Computed values

At the DFT (r2SCAN) level, an O atom (bonded to 2 Ga and 1 Zn; 3.26 Å from the defect) at an O vacancy (charge 0; the missing O was bonded to 1 In and 2 Zn; nearest metals Zn at 1.9 Å, In at 1.9 Å, Zn at 2.3 Å, Ga at 2.8 Å and Ga at 3.0 Å) in amorphous InGaZnO4 (remark: not checked against measurements; a learned potential made the glass; with the core hole its sign may differ) shows a ΔEB(O 1s, initial state) with respect to the pristine-film O average of 0.05 eV and an initial-state contribution to the O 1s binding energy shift, referenced to the same atom with no defect present of 0.10 eV.